With ωB97X-D3(BJ), we obtain for gaseous CrO2H(OiPr)⁺ (doublet, rearranged, cation of: hydrido(isopropoxo)dioxochromium) a Hirshfeld atomic charge of Cr of 0.96 e and a Hirshfeld spin density on Cr of 1.16.
Calculations on gaseous GaBr3(OMe2) (name: tribromo(dimethyl ether)gallium) with binary-encounter-Bethe (BEB) theory on Hartree-Fock orbitals with an ωB97M-V threshold (remark: not checked against measurements) yield an electron-impact ionisation rate coefficient for Maxwellian electrons at kT = 2 eV of 5.2e-16 m³/s, an electron-impact ionisation rate coefficient for Maxwellian electrons at kT = 3 eV of 4.5e-15 m³/s, an electron-impact ionisation rate coefficient for Maxwellian electrons at kT = 5 eV of 3e-14 m³/s and an electron-impact ionisation rate coefficient for Maxwellian electrons at kT = 10 eV of 1.5e-13 m³/s.
With a mean-field microkinetic model on RPBE//rev-vdW-DF2 (worse than guessing on published processes), we obtain for thermal ALD of MoSi2 on Si-terminated tetragonal MoSi2(112) from MoCl4, then SiCl4, then H2 (doses: 10 Pa for 2 s then 100 Pa for 10 s then 100 Pa for 10 s, with 5 s purges) (remark: this model missed its lab check; some by-products' volatility is assumed; etching; that may be false, as this functional puts deposition too far uphill; etching may be this functional's error) a net Mo growth per cycle at 400 °C of -0.21 atoms/nm² and a net Si growth per cycle at 400 °C of -0.43 atoms/nm².
With r2SCAN meta-GGA, we obtain for a Ga atom (bonded to 4 O; 3.85 Å from the defect) at an O vacancy (charge 0; the missing O was bonded to 1 In, 2 Ga and 1 Zn; nearest metals Ga at 1.5 Å, Ga at 1.7 Å, Zn at 2.2 Å, In at 2.4 Å and Ga at 3.5 Å) in non-crystalline InGaZnO₄ (remark: such values missed their lab check; a learned potential made the glass) a ⁷¹Ga quadrupole coupling C_Q (eQV_zz/h) of 27.9 MHz and a quadrupole asymmetry parameter η of 0.38.
With RPBE on r²SCAN geometries, we obtain for Mn at an interstitial site (Mnᵢ) in Hf1 N1 (Fm3̄m) (remark: not checked against measurements) a solution energy of Mn relative to bulk Mn of 7.16 eV.
Calculations on thermal atomic layer deposition of CoSi from CoCl₂, followed by Si₂Cl₆ and then H₂, on the mixed Co/Si-terminated CoSi(100) surface (doses: 10 Pa for 2 s then 100 Pa for 10 s then 100 Pa for 10 s, with 5 s purges) with a mean-field microkinetic model on r²SCAN+rVV10//rev-vdW-DF2 (worse than guessing on published processes) (remark: this model missed its lab check; growth from the precursor alone may be false; some by-products' volatility is assumed; the slab's lower magnetic state isn't used; self-limited growth; the amount may depend on the film's assumed reach; growth that counts as self-limited may still rise with the dose) yield a net Co growth per cycle at 400 °C of 24 atoms/nm² and a net Si growth per cycle at 400 °C of 24 atoms/nm².
With HSE06-D3(BJ)//r²SCAN+rVV10, we obtain for the ligand transfer F* + AlCl(CH3)2 → Cl* + AlF(CH3)2, which hands Cl to a top Sc atom (originally bonded to 5 F) on fivefold-coordinated site on ScF₃(100) (1.62 nm² supercell) (remark: not checked against measurements) an E_ads of the reactant prior to reaction (more negative = stronger binding) of -2.23 eV and a ΔE (separated reactants → separated products) of -0.10 eV.
With optB88-vdW//r²SCAN+rVV10, we obtain for an inhibitor layer of ethanol (bound by EtOH + OH* → C2H5O* + H2O) on hydroxylated m-ZrO₂(1̄11) surface (4.5 bridging OH/nm²) (surface cell area 1.33 nm²) (remark: r2SCAN+rVV10 missed its lab check on layers' densities and losses) a full-layer coverage, until sites run out or further molecules gain over 0.8 eV less than the first of 4.5 molecules per nm².
With PBE0-D3(BJ)/SMD//B3LYP-D4 with no outer waters, we obtain for the aqueous conversion of [Ru(C7H4O3)(H2O)4]⁺ (octahedral, doublet, ligand bound by 1 carboxyl O and 1 phenolic O) to [Ru(C7H5O3)(OH)(H2O)3]⁺ (octahedral, doublet, ligand bound by 1 carboxyl O and 1 phenolic O, protonated at carboxyl O) (balanced by liquid water; ligand, in any protonation state: salicylate) (remark: not checked against measurements) a Gibbs energy change under standard-state conditions at 25 °C of 9.1 kJ/mol.
With PBE0-D3(BJ) on r²SCAN+rVV10 geometries, we obtain for the reaction Si-O + NH3 → Si-NH2 + H-O of one molecule with one Si-O bond in glassy Al₂SiO₅ (one typical scissile bond of 1.57 Å, first coordination shell of the attacked Si: 4 O, of the leaving O: 1 Si and 1 Al subtending 162°) (remark: a learned potential made the glass; the attacked bond doesn't fully break) a calculated zone-centre energy gap of the cell at the reaction's saddle point of 6.11 eV and a calculated Γ-point electronic gap of the cell in the reaction's final state of 6.62 eV.
With r²SCAN-D4//ωB97X-D3(BJ), we obtain for the gas-phase ion-pair formation e⁻ + NiCl2(AsH3) → NiCl(AsH3)⁺ + Cl⁻ + e⁻ (remark: not checked against measurements; an electronic state is unsure) a thermodynamic energy threshold E_thr at 0 K of 7.72 eV.
With r²SCAN+rVV10, we obtain for polar orthorhombic (Pca21) HfO₂ with Ba on 3.12% of the cation sites and compensating vacancies on 1.56% of the O sites (Hf₃₁BaO₆₃ SQS (one configuration), (001) film strained biaxially by +3%, collective polarization reversal, anions crossing the cation planes, Pbcm-mediated) (remark: not checked against measurements) a polarization reversal barrier of 170.3 meV per formula unit, an energy difference between the reversed and initial states at fixed dopant positions of 0.0 meV per formula unit and a ½ΔP on switching, c-axis component of 72.5 μC/cm2.
With transition-state theory on r²SCAN+rVV10 (no better than guessing on published processes), we obtain for the initial uptake of methylsilane with no inhibitor on clean p(2×2)-reconstructed Si(100) surface with asymmetric dimers compared with amorphous Al₂O₃ bearing 7.2 OH groups per nm² (under 10 Pa of precursor) (remark: this method missed its lab check on sticking probabilities; first steps on ideal surfaces, not a film's selectivity; one patch of a glass that a learned potential made; the limits are for a further step that takes 1 s or no time; the slab has a lower form; this approach missed its lab check on selectivity; uptake on Al2O3 may be too high; uptake on bare Si may be too low) a lower bound on log10 of the ratio of the uptake rate on bare Si to that on Al₂O₃ at 600 °C of 3.2 and an upper limit of the log10 uptake rate ratio, bare Si vs. Al₂O₃, at 600 °C of 4.2.
With ωB97X-D3(BJ), we obtain for the gas-phase oxidative addition Rh(acac) + SiH2Cl2 → RhH(SiHCl2)(acac) (acac: acetylacetonate) (remark: the bond is only partly broken in the product) a separation in the product of the silicon and hydrogen atoms whose bond was cleaved of 1.83 Å, a Mayer bond order of the broken Si-H bond in the product of 0.39, a newly formed Rh–Si bond distance in the product of 2.16 Å, a Mayer bond order (MBO) of the newly formed Rh–Si bond in the product of 1.02, a newly formed Rh–H bond distance in the product of 1.60 Å and a Mayer bond order (MBO) of the newly formed Rh–H bond in the product of 0.58.
With r²SCAN+rVV10, we obtain for the reaction Cl* + H* → HCl(g) (recombinative desorption) at neighbouring atoms of two dimers in one row (Ge-Cl and Ge-H) on otherwise clean Si0.75Ge0.25(001)-2×1, strained to the lattice of Si (−1.0%) (2.36 nm² cell) (remark: one random arrangement of the alloy; the saddle may be that of another motion) a transition-state interatomic distance of the Cl–H bond made in the reaction of 1.29 Å, a R(Ge-H) in the transition-state geometry, bond broken of 3.58 Å, a R(Ge-Cl) in the transition-state geometry, bond broken of 2.85 Å and a lower bound on the imaginary vibrational wavenumber of the transition state of 216 cm⁻¹.
Calculations on [TiO(OH)₄]2- + C₄H₆O₆ = [Ti(C₄H₃O₆)(OH)₃(H₂O)]2- + H₂O (aqueous) (ligand, in any protonation state: L-tartrate) with DLPNO-CCSD(T)/CBS//B3LYP-D4 plus ωB97M-V/SMD solvation with no outer waters (remark: not checked against measurements, and ωB97M-V/SMD's mean absolute error on binding constants is 8.1 log units) yield a decimal logarithm of the equilibrium constant K at 25 °C of 20.2.